formula, space group, system, functional, remark, result
Sc2PBi, P63/mmc, "Sb substituting for Bi, 1 in 8", HSE, -, density of states N(E) averaged over approximately EF ± 0.4 eV 0.263 states/eV per atom
AlMoHf6 (100), I4/mmm, slab thickness = 11.3 Å, N12, -, work function Φ 3.83 eV
In4NP3, R3m, -, r²SCAN, -, computed electronic gap between occupied and empty levels 0.000 eV
NiPt, I41/amd, "(001) surface, 9.5 Å film", r²SCAN, doubtful, surface energy per unit area 2.23 J m⁻²
Zn2Cd2S3Te, R3m, -, PET-OMat-S (machine-learned potential), without LO-TO splitting, highest phonon wavenumber at q = 0 (without LO–TO splitting) 314 cm⁻¹
In2AuPd (10-10), P-3m1, slab thickness = 3.6 Å, BLYP, doubtful, density of states N(E) averaged over approximately EF ± 0.2 eV 0.542 states/eV per atom
Ga4N2PAs, Cm, "(010) surface, 3.5 Å film", MACE-MPA-0 (machine-learned potential), -, surface energy per unit area 0.25 J m⁻²
Zr8N2O (010), C2/m, slab thickness = 7.6 Å, GGA-PBEsol, -, density of states N(E) averaged over approximately EF ± 0.2 eV 0.802 states/eV per atom
MoSc2Si2 (100), P4/mbm, slab thickness = 6.7 Å, LDA, -, density of states N(E) averaged over approximately EF ± 0.2 eV 1.073 states/eV per atom
Zn2CaSrSi2, P-3m1, -, r²SCAN, -, computed bandgap 0.00 eV
BiHgAs, P3m1, "neutral mercury monovacancy (V_Hg), 27-atom supercell, elemental reference states", PET-OMAD-S (machine-learned potential), -, formation energy E_f 0.28 eV
Mo3Ti5, P4/mmm, -, r²SCAN, -, volume 16.3 Å³ per atom
Zn3Ni2Nb, P4/mmm, "aluminum-on-nickel substitution (Al_Ni), 1 out of 8", r²SCAN, -, lattice parameter a 2.855 Å; c-axis lattice parameter 9.744 Å; average nearest-neighbor distance at the 8-coordinate dopant site 2.577 Å; relative change in volume per atom 1.812 %
NbTaTi2O8, Cm, "chlorine-on-oxygen substitution (Cl_O) (site 1 of 8), 1 out of 32", r²SCAN, doubtful: a label or description may not fit the structure that was computed, average nearest-neighbor distance at the 3-coordinate dopant site 2.595 Å
Ni2La2O5 (110), P4_2/m, slab thickness = 9.3 Å, HSE, -, computed lowest direct bandgap 2.153 eV
Ag2SeO4, Fddd, "lithium-on-silver substitution (Li_Ag), 1 out of 8", GGA-PBEsol, -, substitution energy E_sub -3.40 eV
La6Ge3I5, P-1, "tellurium-on-iodine substitution (Te_I) (site 2 of 3), 1 out of 10", rev-vdW-DF2, doubtful: it includes the strain energy of another functional's geometry, substitution energy E_sub 1.12 eV
CuGe2As3, Imm2, "(100) surface, 5.9 Å film", HSE, -, computed bandgap 0.00 eV
GaCo6MgC2, Fm-3m, "neutral gallium monovacancy (V_Ga), cell size N_atoms = 40", GGA-PBEsol, -, density of states N(E) averaged over approximately EF ± 0.4 eV 0.920 states/eV per atom; degree of spin polarisation around EF -23.16 %; total magnetic moment per cell 7.081 μB; maximum local spin moment 0.357 μB
AcOH (110), F-43m, slab thickness = 4.1 Å, GGA-PBEsol, -, computed bandgap 3.03 eV
CdFeC2O6, R-3, -, PBEsol+DMFT, -, max. long-lived d moment (PM state) 3.858 μB; largest instantaneous d-electron local moment 3.877 μB
Al6Pt2WNb3, R3m, -, r²SCAN, -, theoretical density 9.133 g/cm³; ⟨dNN⟩ 2.613 Å; lattice parameter a 5.153 Å; c-axis lattice parameter 24.07 Å; average distance d_avg from W to the 16 nearest atoms 3.000 Å; average distance d_avg from Nb to the 16 nearest atoms 3.012 Å
Pd3Rh, I4/mmm, "cobalt-on-palladium substitution (Co_Pd) (site 1 of 2), 1 out of 24", r²SCAN, -, lattice parameter a 3.865 Å; c-axis lattice parameter 7.852 Å; average nearest-neighbor distance at the 12-coordinate dopant site 2.709 Å; relative change in volume per atom -0.643 %
Nb3Ti3GeSi2, -, "thin (10-10)-oriented layer, about 12 Å thick, orientation given in the ordered crystal's axes, with lead in place of the outermost silicon", r²SCAN, -, density of states N(E) averaged over approximately EF ± 0.2 eV 0.682 states/eV per atom